DFT results

Formula  System  Functional  Remark  BE(Ir 4f7/2) relative to the Fermi edge with single-line experimental calibration [eV]  Ir 4f7/2 chemical shift referenced to the substrate's own Ir 4f7/2 line [eV]
clean Ir(111)  surface Ir atom (bonded to 9 Ir, and to S of the adsorbate; 0.1 Å above the adsorbate-free surface's top heavy atom; one of 2 alike) beside reacted SOCl2 (split into OS (on Ir) and 2 × Cl (on Ir)), areal coverage of 0.98 per square nanometer  PBEsol ΔSCF on r²SCAN+rVV10 geometries  other products may be lower  60.52  -0.29